{"compound": "BAs", "space_group": "F-43m", "system": "in biaxial tension in (100), equal strains in the plane, free along its normal", "method": "DFT-r2SCAN", "distance between the B-As neighbours that the load stretches most (at 10% biaxial strain) [Å]": 2.182, "distance between the B-As neighbours that the load stretches most (at 12% biaxial strain) [Å]": 2.204, "distance between the B-As neighbours that the load stretches most (at 14% biaxial strain) [Å]": 2.225, "distance between the B-As neighbours that the load stretches most (at 16% biaxial strain) [Å]": 2.246, "distance between the B-As neighbours that the load stretches most (at 18% biaxial strain) [Å]": 2.266, "distance between the B-As neighbours that the load stretches most (at 20% biaxial strain) [Å]": 2.287}